Computed values

At the rSCAN level, the (010) facet of ordered Sn0.5Ge0.25Si0.25 (space group Cm, no. 8) (11.0 Å film) (remark: doubtful) shows a density of states within about 0.2 eV of the Fermi level of 0.310 states/eV per atom.
According to GGA-PBEsol, the (0001) facet of MoRu3 (space group P6_3/mmc, no. 194) (12.9 Å film) has a density of states within about 0.2 eV of the Fermi level of 0.910 states/eV per atom.
According to GGA-PBE, the (001) surface of IrPd2NiGe2 (space group P-4m2) (12.9 Å film) has a density of states within about 0.2 eV of the Fermi level of 0.480 states/eV per atom.
At the GGA-PBEsol level, δ-AuSn (space group P63/mmc) shows a density of states within about 0.2 eV of the Fermi level of 0.320 states/eV per atom and a mean Fermi velocity of 11.42 10⁵ m/s.
According to LDA, a (110) film of RuFe (about 8 Å thick) has a density of states within about 0.2 eV of the Fermi level of 1.481 states/eV per atom, a spin polarisation near the Fermi level of -20.13 % and a largest spin moment on one atom of 2.700 μB.
According to GGA-PBEsol, MgZrSb2 (space group R-3m) has a density of states within about 0.2 eV of the Fermi level of 0.367 states/eV per atom and a mean Fermi velocity of 5.536 10⁵ m/s.
According to GGA-PBE, the (10-11) surface of CdAl4 (space group R-3m) (5.0 Å film) has a density of states within about 0.2 eV of the Fermi level of 0.316 states/eV per atom.
At the LDA level, a (111) slab of NbZn3 (about 9 Å thick, with Ag for the outermost Zn) shows a density of states within about 0.2 eV of the Fermi level of 0.817 states/eV per atom.
According to GGA-PBE, the (001) facet of nickel hydride (space group Fm-3m, no. 225) (11.2 Å film) (remark: doubtful) has a density of states within about 0.2 eV of the Fermi level of 0.491 states/eV per atom.
According to r²SCAN, the (010) facet of HfTiN (space group Cmmm, no. 65) (3.7 Å film) has a density of states within about 0.2 eV of the Fermi level of 0.976 states/eV per atom.
According to GGA-PBE, a (110) slab of MoNi (about 11 Å thick ({100} on the underlying cubic axes), with Co for the outermost Ni) has a density of states within about 0.2 eV of the Fermi level of 0.887 states/eV per atom.
At the vdW-DF-cx level, an isolated sheet of TaNI (space group P3m1, no. 156) (2 layers) shows a density of states within about 0.2 eV of the Fermi level of 0.567 states/eV per atom.
According to GGA-PBE, a (100) slab of MoPt (about 9 Å thick ({0001} on the underlying hexagonal axes), with Ni for the outermost Mo) has a density of states within about 0.2 eV of the Fermi level of 1.163 states/eV per atom, a spin polarisation near the Fermi level of -8.89 % and a largest spin moment on one atom of 0.148 μB.
At the LDA level, the (010) surface of Ni2GeSi (space group P21/m) (8.4 Å film) shows a density of states within about 0.2 eV of the Fermi level of 0.393 states/eV per atom.
According to GGA-PBEsol, the (100) facet of tellurium (space group Cmmm, no. 65) (9.0 Å film) (remark: doubtful) has a density of states within about 0.2 eV of the Fermi level of 0.675 states/eV per atom.
At the LDA level, the (111) facet of TiGa3 (space group Pm-3m, no. 221) (4.5 Å film) shows a density of states within about 0.2 eV of the Fermi level of 0.925 states/eV per atom.
At the r2SCAN+SOC level, a (0001) slab of silver (about 7 Å thick, with Au for the outermost Ag) shows a density of states within about 0.2 eV of the Fermi level of 0.297 states/eV per atom.
At the GGA-PBEsol level, the (100) surface of LaFe2Ge2 (space group I4/mmm) (10.2 Å film) (remark: doubtful) shows a density of states within about 0.2 eV of the Fermi level of 1.492 states/eV per atom.
According to GGA-PBEsol, the (010) facet of RuIrO4 (space group Cmmm, no. 65) (9.5 Å film) has a density of states within about 0.2 eV of the Fermi level of 0.571 states/eV per atom.
At the LDA (VWN) level, a (001) slab of Hf3C2N (about 14 Å thick) shows a density of states within about 0.2 eV of the Fermi level of 0.164 states/eV per atom.
At the GGA-PBE level, the (101) facet of LaFe2P2 (space group I4/mmm, no. 139) (10.7 Å film) (remark: doubtful) shows a density of states within about 0.2 eV of the Fermi level of 0.945 states/eV per atom.
According to r2SCAN+SOC, the (100) facet of Cu2TlSe2 (space group I4/mmm, no. 139) (5.7 Å film) has a density of states within about 0.2 eV of the Fermi level of 0.468 states/eV per atom.
At the r²SCAN level, the (100) facet of Cu3Se2 (space group P-42_1m, no. 113) (6.2 Å film) shows a density of states within about 0.2 eV of the Fermi level of 0.690 states/eV per atom.
According to PW91, the (10-10) facet of Ni2In3 (space group P-3m1, no. 164) (11.5 Å film) has a density of states within about 0.2 eV of the Fermi level of 0.518 states/eV per atom.